Relaxed structures from a DFT study of Mn on Ti's site in TiO2 (P42/mnm)

They can include metastable forms, forms that only their symmetry keeps from distorting, and reference structures, such as a clean host or a free molecule. Many lattices were held, and may come from another functional. Learned potentials proposed many of the starting structures, and made any amorphous part.

A supercell with the defect (1 Mn, 96 O and 47 Ti atoms, net moment 3 μB), relaxed in HSE06:
144
Lattice="0 9.1924 8.8595 9.1924 0 -8.8595 0 9.1924 -8.8595" pbc="T T T"
O 7.792 7.79 -14.765
Ti 9.17 9.194 -14.789
O 8.3 10.082 -13.3
O 7.789 7.785 -11.815
Ti 4.59 9.172 -11.808
O 6.003 10.595 -11.814
O 7.789 12.381 -11.815
Ti 9.182 13.776 -11.807
O 8.3 5.488 -10.336
Ti 6.899 6.896 -10.329
O 5.49 8.296 -10.338
O 3.701 10.081 -10.335
O 8.298 10.083 -10.338
Ti 6.888 11.462 -10.339
O 5.489 12.894 -10.333
O 8.302 14.682 -10.336
O 7.784 3.193 -8.86
Ti 4.593 4.594 -8.855
O 6.001 6 -8.86
O 3.195 7.783 -8.86
O 7.789 7.787 -8.86
Ti 4.584 9.188 -8.854
O 1.365 10.556 -8.858
O 6.002 10.593 -8.86
O 7.79 12.382 -8.859
Ti 4.603 13.789 -8.859
Ti 9.168 13.766 -8.854
O 6.02 15.209 -8.86
O 8.313 0.878 -7.422
Ti 6.912 2.31 -7.393
O 5.491 3.701 -7.383
O 3.702 5.487 -7.383
O 8.3 5.489 -7.382
Ti 2.272 6.913 -7.39
Ti 6.886 6.896 -7.376
O 0.88 8.309 -7.422
O 5.49 8.297 -7.382
O 3.701 10.08 -7.384
O 8.298 10.084 -7.382
Ti 2.256 11.473 -7.389
Ti 6.896 11.478 -7.375
O 5.488 12.892 -7.387
O 8.301 14.68 -7.384
Ti 6.888 16.096 -7.371
O 6.008 1.397 -5.911
O 3.191 3.19 -5.906
O 7.793 3.182 -5.912
Ti 4.588 4.608 -5.912
O 1.398 6.008 -5.911
O 6 6 -5.906
O 3.183 7.793 -5.912
O 7.788 7.787 -5.905
Ti 4.586 9.194 -5.905
O 1.4 10.591 -5.906
O 6.002 10.595 -5.906
O 3.187 12.378 -5.912
O 7.788 12.381 -5.906
Ti 4.579 13.772 -5.908
Ti 9.183 13.79 -5.905
O 6.006 15.197 -5.914
O 3.706 0.895 -4.432
Ti 2.312 2.308 -4.431
Ti 6.888 2.306 -4.433
O 0.897 3.704 -4.43
O 5.492 3.7 -4.429
O 3.702 5.489 -4.429
O 8.297 5.486 -4.431
Ti 2.29 6.896 -4.432
Ti 6.893 6.898 -4.421
O 0.893 8.297 -4.439
O 5.488 8.295 -4.43
O 3.705 10.086 -4.429
O 8.3 10.084 -4.421
Ti 2.296 11.494 -4.431
Ti 6.896 11.484 -4.421
O 0.896 12.895 -4.43
O 5.49 12.892 -4.431
O 3.702 14.68 -4.431
O 8.296 14.677 -4.429
Ti 2.298 16.087 -4.419
Ti 6.889 16.077 -4.422
O 5.487 17.486 -4.429
Ti 0.008 4.586 -2.951
O 1.405 6 -2.954
O 3.191 7.786 -2.954
O 7.791 7.789 -2.956
Ti 0.005 9.188 -2.968
Ti 4.599 9.188 -2.952
O 1.404 10.594 -2.956
O 3.192 12.381 -2.955
Ti 4.6 13.784 -2.95
O 6.001 15.19 -2.955
O 3.186 3.184 -2.947
Ti 4.618 4.613 -2.95
O 6.005 6.003 -2.949
O 6.01 10.589 -2.949
O 7.795 12.373 -2.949
O 1.399 15.2 -2.949
O 3.184 16.985 -2.95
Ti 2.301 2.293 -1.478
O 0.892 3.7 -1.476
O 3.705 5.488 -1.473
Ti 2.299 6.898 -1.477
Ti 6.929 6.925 -1.464
O 0.895 8.297 -1.479
O 5.493 8.3 -1.475
O 3.702 10.084 -1.478
Ti 2.299 11.491 -1.476
Ti 6.901 11.486 -1.463
O 0.893 12.891 -1.478
O 5.492 12.892 -1.478
O 3.7 14.68 -1.478
Ti 2.281 16.071 -1.459
O 8.314 10.071 -1.438
O 0.879 17.503 -1.437
O 3.173 3.171 -0.001
Ti 0.016 4.621 0
O 1.403 5.999 -0.001
O 3.191 7.787 0
O 7.827 7.825 -0.004
Ti 0 9.188 0.002
Ti 4.601 9.199 0
O 1.404 10.594 0
O 5.997 10.599 -0.001
O 3.191 12.381 -0.001
O 1.408 15.189 -0.001
O 0.891 3.698 1.476
O 3.705 5.487 1.472
Ti 2.309 6.914 1.487
O 0.895 8.297 1.478
O 5.493 8.299 1.475
O 3.703 10.085 1.478
Ti 2.287 11.485 1.477
O 0.893 12.892 1.477
Ti 0.007 4.612 2.957
O 1.404 5.999 2.953
O 3.191 7.786 2.953
Ti 0 9.191 2.972
Ti 4.607 9.21 2.957
O 1.404 10.595 2.954
O 0.894 8.298 4.438
Ti 0.019 9.206 5.939
O 1.401 10.591 5.904
Mn 0.001 9.191 8.858
